Simulation summary

crystal; space group; system; functional; remark; highest-frequency Γ mode without LO–TO splitting [cm-1]
ordered Cd0.5Zn0.5S0.5Se0.5; R3m; with the lattice vectors of MgZnSSe; PBEsol; without LO-TO splitting; 321
C14H10N2; P21/c; under 2 GPa pressure; rVV10; "doubtful: the cell may not be fully relaxed; without LO-TO splitting"; 3452
Cr3Sn; Pm-3n; -; SOGGA; without LO-TO splitting; 305
Mo2Ti3Hf2N7; R3m; -; PET-OMat-S (machine-learned potential); without LO-TO splitting; 551
Y2Sc2O; P4/mmm; -; PBEsol; without LO-TO splitting; 427
ordered In0.75Ga0.25As0.75Sb0.25; Amm2; -; SOGGA11; without LO-TO splitting; 257
HgCu5; Amm2; -; PBEsol; without LO-TO splitting; 227
Co5NiIn6; Cmmm; -; PET-OMat-S (machine-learned potential); without LO-TO splitting; 204
Fe2Co5Ni5; C2/m; -; PBEsol; without LO-TO splitting; 283
La4Zn2Mg; R-3m; -; PBEsol; without LO-TO splitting; 208
TiNiZn4Cd2; P4/mmm; -; MACE-MPA-0 (machine-learned potential); "doubtful: it relaxed to a cell whose proportions differ from the given one's by over 8%; without LO-TO splitting"; 221
Rh3Au; Pm-3m; -; PBEsol; without LO-TO splitting; 216
MnPtPdCu; F-43m; -; HSE06; "not the ground state; without LO-TO splitting"; 220
TaNbNi; Fmmm; -; SevenNet-l3i5 (machine-learned potential); without LO-TO splitting; 322
ordered Cd0.4Zn0.6S0.2Te0.8; R3m; -; Stillinger-Weber (force field); without LO-TO splitting; 387
TiMoN2; P63/mmc; -; PBEsol; without LO-TO splitting; 577
BaZrAs2; P63/mmc; -; SevenNet-l3i5 (machine-learned potential); without LO-TO splitting; 192
Li4HF3; Pm-3m; -; LDA; without LO-TO splitting; 975
TiNi2Zn; P4/mmm; -; PBEsol; without LO-TO splitting; 298
Rb4F3Br; Pmmm; -; SevenNet-l3i5 (machine-learned potential); without LO-TO splitting; 193
GdC2; C2/m; -; PBEsol; without LO-TO splitting; 1733
Hf3Pt2S7Se3; P3m1; -; PET-MAD-S 1.6+D3(BJ) (machine-learned potential); without LO-TO splitting; 337
HfZrN2O; I4mm; -; PBEsol; without LO-TO splitting; 778
Mg5Zr4; I4/mmm; -; EAM (force field); without LO-TO splitting; 286
ScTiCu; P-62m; -; PET-OMat-S (machine-learned potential); without LO-TO splitting; 263
VCr7; I4/mmm; -; HSE06; without LO-TO splitting; 386
SrMnNiAs2; I-4m2; -; MACE-MPA-0 (machine-learned potential); "doubtful: it relaxed to a cell whose proportions differ from the given one's by over 8%; without LO-TO splitting"; 224
Sn2HgBi2; I4/mmm; -; PBEsol; without LO-TO splitting; 130
C2H4N2S2; P21/c; under 4 GPa pressure; r²SCAN+D3(BJ); without LO-TO splitting; 3149
WIr2Co; Ama2; -; PBEsol; without LO-TO splitting; 234
BaPdCuGa; R3m; -; PBEsol; without LO-TO splitting; 212
ZrCuGe; I4/mmm; -; PET-OMat-S (machine-learned potential); without LO-TO splitting; 245